Computed values

(110)-oriented CoNi2Cu surface (No. 123), t_film = 7.0 Å | HSE12s (remark: doubtful: the run may have ended in a false, metastable or unconverged electronic or spin state) | vacuum work function 4.01 eV
La3RhSe2, (001)-oriented slab, thickness t ≈ 9 Å (ordered-cell indices), S substitution at the outermost Se sites | hybrid DFT (HSE06) | electronic density of states near the Fermi level (within about 0.2 eV) 0.413 states/eV per atom
K2NaMnCl6 (I4/m) | r2SCAN+rVV10 | maximum site-projected spin moment 3.745 Bohr magnetons
(100)-oriented ordered Cs0.2K0.8H surface (No. 12), t_film = 11.7 Å | HSEsol | theoretical band gap 3.39 eV
Li2TlCl3 (No. 71) | DFT (LDA) (remark: doubtful: it includes the strain energy of another functional's geometry) | ΔH_f -1.65 eV per atom
ordered In0.5Al0.5P0.25As0.75 (No. 156) | hybrid DFT (HSE06) | length of lattice vector a 4.115 Å | c-axis lattice parameter 13.57 Å | D_calc 4.501 g/cm^3 | average nearest-neighbor distance ⟨d_NN⟩ 2.489 Å | separation of the closest pair of atoms 2.383 Å
BeAg2SiSe4 (No. 82) | SevenNet-l3i5 (machine-learned potential) | C44 19.00 GPa | highest phonon frequency at q = 0 for the cell used in the calculation 444.2 1/cm | polycrystalline Poisson's ratio ν (Hill average) 0.363 | longitudinal sound velocity v_l (polycrystalline) 3.845 km s⁻¹ | polycrystalline transverse sound velocity 1.781 km s⁻¹ | Debye temperature (elastic) 210.0 K
Ti2Rh4Ni2B (I4/mmm), (101) surface, 17.7 Å film | r2SCAN+rVV10 | electronic density of states near the Fermi level (within about 0.2 eV) 0.795 states/eV per atom
ScAgF4 (P21/c), (010) surface, 5.2 Å film | HISS | ionization potential (IP) 8.58 eV
FrVTe2 (C2/c), (001) surface, 5.6 Å film | HISS | theoretical band gap 1.41 eV
Ti3WAl2C2 (No. 156), Ag at the Ti position (site 2 of 3), 1-in-12 replacement | optB86b-vdW (remark: doubtful: it includes the strain energy of another functional's geometry) | substitution energy 3.95 eV
Fe4Ir, (110) film, about 9 Å thick ({310} on the underlying cubic axes), with Ru for the outermost Fe | DFT (r2SCAN) (remark: doubtful) | vacuum work function 4.24 eV